Computed values

At the RPBE on r²SCAN+rVV10 geometries level, a short-circuited W(110)/Hf0.5Zr0.5O2(001)/W(110) capacitor with a polar Pca2_1 film (8 cation planes thick, ordered alloy, bcc W strained to fit the film, abrupt single-domain model, polarization counted from cubic fluorite, with 1 O added for each outermost cation at its top interface, at the top electrode) (remark: the same calculation in r2SCAN+rVV10 missed its lab check; includes any change in the interface's bonding) shows a ferroelectric modulation of the electron barrier height (polarisation away from minus towards the electrode) of 0.61 eV.